| Formula | Case | Theory | Remark | ΔE_rxn [eV] |
|---|---|---|---|---|
| host Al-O bond close to the interface of an amorphous Al2O3 film on amorphous InGaZnO4 | 0.3 Å into the amorphous InGaZnO4 from interface 1, total charge 0, reaction: among the atoms of Al-O + HF, a step that breaks In-O, In-O, In-O, In-O, In-O, O-Al and O-H and forms In-F, In-O, In-O, In-O, In-O, O-Al and O-H | r2SCAN+rVV10 | one path at one site in one model; may include a change elsewhere in the stack; not checked against measurements | 0.23 |
| a C dangling bond (backed by three Si) near the interface of SiO2 on the polar faces of 4H-SiC (model 4) | 0.8 Å into the 4H-SiC from interface 2, the C face, (000-1), of 4H-SiC against SiO2, total charge 0, reaction: C• + H2 → C-H + H | LC-ωPBE | one path at one site in one model; the reactants have a lower arrangement; the products have a lower arrangement; the same calculation in HSE06 missed its lab check | -0.40 |
| an O vacancy near the interface of Si4O5N2 on Si(001) | 0.3 Å into the amorphous Si4O5N2 from interface 1, total charge 0, reaction: Si-Si + NH3 → Si-NH2 + H-Si | HISS | one path at one site in one model; an end point may not be fully relaxed; the path dips below its start; not checked against measurements | -0.96 |
| host Ga-O bond close to the interface of an amorphous HfO2 film on amorphous InGa3Zn2O8 | 1.6 Å into the amorphous InGa3Zn2O8 from interface 2, total charge 0, reaction: among the atoms of Ga-O + H2, a step that breaks Ga-O, In-O, In-O, Hf-O, Hf-H and H-H and forms In-H, O-Hf and O-H | r2SCAN meta-GGA | one path at one site in one model; the reactants have a lower arrangement; the products have a lower arrangement; not checked against measurements | 1.03 |
| near-interfacial V_O in model 2 of an amorphous SiO2/InGaZnO4 bilayer, both layers amorphous | 2.3 Å into the amorphous InGaZnO4 from interface 1, total charge +2, reaction: H in the O vacancy + H on a nearby anion → the vacancy + H2 | HSE06 hybrid DFT | one path at one site in one model; an end point may not be fully relaxed; may include a change elsewhere in the stack; the path dips below its start; the reactants have a lower arrangement; not checked against measurements | 1.13 |
| an O vacancy near the interface of amorphous HfO2 on amorphous InGaZnO4 | 1.5 Å into the amorphous HfO2 from interface 2, total charge +2, reaction: among the atoms of H in the O vacancy + H on a nearby anion, a step that breaks Hf-O, Hf-O, Hf-O and O-H and forms Hf-O, Hf-O and O-H | HSE06 hybrid DFT | one path at one site in one model; not checked against measurements | 0.03 |
| Ge dangling-bond center with three Ge-O back bonds near the interface of nitrided GeO2 on (001)-oriented Ge | 5.1 Å into the amorphous GeO2 from interface 1, total charge 0, reaction: Ge• + H2 → Ge-H + H | r2SCAN meta-GGA | one path at one site in one model; the end was held apart, and is no minimum; not checked against measurements | 0.97 |
| host Hf-O bond close to the interface of an amorphous HfO2 film on amorphous SiO2 | 2.1 Å into the amorphous HfO2 from interface 1, total charge 0, reaction: among the atoms of Hf-O + H2O, a step that breaks Hf-O, Hf-O, Hf-O and O-H and forms Hf-O, Hf-O, Hf-O, Hf-O, Hf-O and O-H | HSE06 hybrid DFT | one path at one site in one model; not checked against measurements | 1.50 |
| O vacancy near the amorphous HfO2/amorphous InGaZn4O7 interface | 0.9 Å into the amorphous InGaZn4O7 from interface 2, total charge 0, reaction: the O vacancy + H2 → 2 H on its cations | HSE06 hybrid DFT | one path at one site in one model; an end point may not be fully relaxed; not checked against measurements | -0.41 |
| Si DB backed by three N atoms near the interface of Si3N4 with the polar faces of Al0.25Ga0.75N | 5.1 Å into the amorphous Si3N4 from interface 2, the N face, (000-1), of Al0.25Ga0.75N against Si3N4, total charge 0, reaction: Si• + HF → Si-F + H | r2SCAN meta-GGA | one path at one site in one model; the start was held apart, and is no minimum; the path dips below its start; not checked against measurements | -0.41 |
| As DB (AsGaIn back-bonded) near Al2O3/In0.5Ga0.5As(001) with As termination | 1.4 Å into the In0.5Ga0.5As from interface 2, the lower As-terminated (001) face of In0.5Ga0.5As against Al2O3, total charge 0, reaction: among the atoms of As• + HF, a step that breaks As-H and forms As-H | r2SCAN+rVV10 | one path at one site in one model; the products have a lower arrangement; not checked against measurements | -0.10 |
| Si DB backed by three Si atoms near the Si(001)/HfO2 interface | 0.6 Å into the Si from interface 1, the upper (001) face of Si against HfO2, total charge 0, reaction: Si• + H2O → Si-OH + H | LC-ωPBE | one path at one site in one model; the released atom ends up bonded, not free; an end point may not be fully relaxed; not checked against measurements | 0.42 |
| O vacancy near the amorphous Al2O3/amorphous SiO2 interface | 1.2 Å into the amorphous Al2O3 from interface 1, total charge +2, reaction: H in the O vacancy + H on a nearby anion → the vacancy + H2 | HISS | one path at one site in one model; the reactants have a lower arrangement; not checked against measurements | 0.07 |
| an N vacancy near the interface of Si2N2O on Si(001) | 0.4 Å into the amorphous Si2N2O from interface 1, total charge +1, reaction: among the atoms of the N vacancy + H2, a step that breaks Si-Si and H-H and forms Si-H, Si-H and Si-H | r2SCAN meta-GGA | one path at one site in one model; the H2 is bound to the site; the start is hardly a minimum; not checked against measurements | -1.89 |
| Si dangling bond with two Ge back bonds and one O back bond near the interface between a HfO2/SiO2 stack and Si0.75Ge0.25(001) strained to the Si lattice constant | 0.4 Å into the Si0.75Ge0.25 from interface 4, the lower (001) face of Si0.75Ge0.25 against SiO2, total charge 0, reaction: among the atoms of Si• + H2S, a step that breaks Hf-S and forms Si-S and Hf-H | r2SCAN meta-GGA | one path at one site in one model; not checked against measurements | 0.43 |
| •C≡Si3 defect near the Al2O3/4H-SiC(0001) interface | 1.0 Å into the 4H-SiC from interface 2, the C face, (000-1), of 4H-SiC against Al2O3, total charge 0, reaction: among the atoms of C• + H2, a step that breaks C-H and Al-H and forms C-H, Al-H and Al-H | r2SCAN meta-GGA | one path at one site in one model; an end point may not be fully relaxed; the path dips below its start; the same calculation in HSE06 missed its lab check | -0.65 |